DFT results

Task: estimate the LAK on r2SCAN geometries result for a Ga atom (bonded to 6 O at 1.91 to 2.10 Å) in Ga₂O₃ (amorphous) (quenched structure 1, no defects) (remark: such values missed their lab check; a learned potential made the glass).
Answer: gallium-71 quadrupolar coupling C_Q 7.4 MHz

Task: estimate the r2SCAN + spin-orbit coupling + Boltzmann transport result for SnP [I4mm] (remark: the same calculation in r2SCAN missed its lab check).
Answer: phonon-limited electrical resistivity along a at 673 K 14.7 μΩ cm, electrical resistivity due to phonon scattering at 673 K, current along c 113 μΩ cm and directionally averaged electron-phonon resistivity at 673 K 20.7 μΩ cm